First-principles data

aluminium nitride [F-43m], stretched along [111], otherwise unconstrained by r2SCAN => Al-N bond length (most elongated bond of this type) under a tensile strain of 12.5% 2.124 Å, Al-N bond length (most elongated bond of this type) under a tensile strain of 15% 2.213 Å, Al-N bond length (most elongated bond of this type) under a tensile strain of 16.2% 2.263 Å, Al-N bond length (most elongated bond of this type) under a tensile strain of 17.5% 2.319 Å